Simulation summary

HSE06 predicts that Bi2 K3 S6 Tl1 (C2/m) has a theoretical least direct gap of 2.08 eV, a theoretical band gap with spin-orbit coupling of 1.82 eV and a theoretical least direct gap with spin-orbit coupling of 2.06 eV.
r2SCAN predicts that Ge2 Pt1 Y2 (P4/mbm) has a colour CIELAB (L*) of 75, a colour CIELAB (a*) of 0.00, a colour CIELAB (b*) of 0.00 and a colour CIELAB (C*) of 0.00.
r²SCAN+rVV10 gives C$_{21}$H$_{21}$ClSn (R3) an electron mass (in the ab plane) of 5.6 m_e and an electron mass (along c) of 2.8 m_e.
r²SCAN+rVV10 shifted to the HSE06 gap gives Br1 Cl1 H1 Rb3 (P2$_{1}$/m) a refractive index at long wavelengths of 1.58, an electronic permittivity of 2.50, a refractive index at 589 nm of 1.61, a birefringence at long wavelengths of 0.009, a birefringence at 589 nm of 0.010 and a Abbe number of 31.
r2SCAN gives In2 Pt2 Y1 (P$\bar{3}$m1) a volume of 22 Å³ per atom.
r²SCAN+rVV10 predicts that EuPSe3 (P21/c) has a bulk modulus of 36 GPa.
r²SCAN+rVV10 gives As1 Cs1 Sn1 (C2/m) an energy of formation of -0.5 eV per atom.
r2SCAN predicts that YAgAu4Al2 (R-3m) has an interband ε2 (0.5 eV) of 96, an interband ε2 (0.75 eV) of 73, an interband ε2 (1 eV) of 36, an interband ε2 (1.25 eV) of 34, an interband ε2 (1.5 eV) of 23 and an interband ε2 (2 eV) of 10.
r²SCAN+U predicts that Br1 Cu1 O4 Tc1 (C2/m) has a field gradient Vzz (Cu) of 6.29 ×10²¹ V/m², a field gradient's asymmetry (Cu) of 0.40, a quadrupole coupling size (Cu) of 33.5 MHz, a highest NQR line (Cu) of 17.2 MHz, a field gradient Vzz (Tc) of 3.28 ×10²¹ V/m² and a field gradient's asymmetry (Tc) of 0.62.
r2SCAN gives Ba2CuGa3Sn4 (P-4m2) a theoretical band gap with spin-orbit coupling of 0.00 eV.
r2SCAN predicts that Al6 Cu6 La1 (Immm) has a resistivity times mean free path along worst axis of 18.5 ×10⁻¹⁶ Ω m².
r²SCAN+rVV10 predicts that Br1 Cr1 F6 (P2$_{1}$) has a hole mass (along b) of 8.8 m_e and a hole mass (along a) of 20 m_e.